| compound | system | functional | remark | length of the newly formed O-Mo bond in the product [Å] | length of the newly formed H-O bond in the product [Å] |
|---|---|---|---|---|---|
| bare (010) surface of α-MoO3 | ligand transfer O* + Htfac → O-H* + tfac* (tfac = trifluoroacetylacetonate), which hands tfac to a top Mo atom (originally bonded to 6 O), periodic surface cell, 1.29 nm² in area | r2SCAN+rVV10 | the slab may be too thin | 2.13 | 0.97 |